First-principles data

Calculations on the (001) Li$_{3}$MgHf$_{12}$N$_{16}$ surface [Immm] with r2SCAN yield a surface energy σ of 1.52 J/m².
Calculations on the (001) MgIrSbS$_{3}$ surface [P2$_{1}$] with r2SCAN+rVV10 yield a surface energy σ of 0.79 J/m².
With r2SCAN+rVV10, we obtain for the (210) InSn surface [P4/mmm] (remark: perhaps lowered by a distortion) a surface energy σ of 0.46 J/m².
With r2SCAN, we obtain for the (100) LiMgGa surface [Pnma] a surface energy σ of 0.64 J/m².
Calculations on the (310) Nb$_{5}$C$_{4}$N surface [I4/m] with r2SCAN yield a surface energy σ of 1.53 J/m².
Calculations on the (2$\bar{1}$$\bar{1}$3) K$_{2}$Sr$_{6}$Cd$_{7}$Ge$_{39}$ surface [R3] with r2SCAN+rVV10 (remark: may be polar) yield a surface energy σ of 0.81 J/m².
Calculations on the (2$\bar{1}$$\bar{1}$1) ScGa$_{3}$S$_{6}$ surface [P3$_{1}$] with r2SCAN (remark: perhaps lowered by a distortion) yield a surface energy σ of 0.51 J/m².
Calculations on the (01$\bar{1}$2) CaHgO$_{2}$ surface [R$\bar{3}$m] with r2SCAN yield a surface energy σ of 0.48 J/m².
Experiment gives B2O3 (phase not stated) a mean surface energy of 0.096 J/m² (solid). With r2SCAN, we obtain for the (100) diboron trioxide surface [I2$_{1}$3] a surface energy σ of 0.58 J/m².
Calculations on the (102) surface of Zr2Se5S [Pm] with r2SCAN+rVV10 yield a surface energy σ of 0.31 J/m².
With r2SCAN, we obtain for the (01-13) surface of Co2Al4O9 [P-3c1] (no spin) a surface energy σ of 2.21 J/m².
With r2SCAN, we obtain for the (11$\bar{1}$) manganese aluminum germanide surface [Imm2] a surface energy σ of 0.90 J/m².